First-principles data

A (010) slab of Ni5Si (about 11 Å thick, with Co for the outermost Ni) was studied in HSE12s, where its net magnetization equals 0.9 μB per atom.

Within PBEsol+DMFT, the (100) surface of YTiGe [I4/mmm] (6.0 Å film) is found to have a largest persistent d-electron local moment in the paramagnet of 0.823 Bohr magnetons, a largest equal-time local magnetic moment of any d shell of 1.824 Bohr magnetons and a quasi-particle mass in units of the bare band mass of 1.371.

A neutral Mg vacancy in MgHgS2 [I-42d] (40-atom cell) was studied in DFT-r2SCAN, where its average outward displacement of the defect's nearest neighbors equals -0.077 Å and its largest host-atom relaxation distance equals 0.144 Å.

Cu2Sn3 [R-3c] was studied in DFT-HSE06, where its electronic density of states near the Fermi level (within about 0.2 eV) equals 0.347 states/eV per atom.

Ni3Ta2 [P4/nmm] was studied in EAM (force field) (remark: doubtful: it relaxed to a cell whose proportions differ from the given one's by over 8%; without LO-TO splitting), where its highest-frequency Γ mode without LO–TO splitting equals 251 cm^-1.

The Mn_Co defect (next to 4 Co and 4 Ir) in GaCo2Ir [F-43m] (25% Mn) was studied in HISS, where its electronic density of states near the Fermi level (within about 0.4 eV) equals 0.254 states/eV per atom, its degree of spin polarisation around EF equals -10.10 %, its net magnetic moment of the simulation cell (spin only) equals 9.097 Bohr magnetons and its highest spin moment of any atom equals 3.946 Bohr magnetons.

HgZnSTe [Cm] was studied in PET-MAD-S 1.6+D3(BJ) (machine-learned potential), where its ΔEf equals -0.4 eV per atom.

Within DFT-r2SCAN, the Pd_Nb defect in ferroelectric lithium niobate (1 in 8) is found to have a net magnetic moment of the simulation cell (spin only) of 1 Bohr magnetons and a highest spin moment of any atom of 0.254 Bohr magnetons.